Calculated properties

compound & space group & method & intraband plasma frequency [eV] & Fermi-surface rms average of v_F [×10⁵ m/s] & interconnect figure of merit ρλ [×10⁻¹⁶ Ω m²] & lowest plasma frequency ω_p [eV] & maximum plasma frequency [eV] & ρλ product along the best axis [×10⁻¹⁶ Ω m²] \\
\hline
AlNi8B2 & C2/m & r²SCAN & 3.41 & 2.74 & 12.6 & 3.15 & 3.80 & 10.7 \\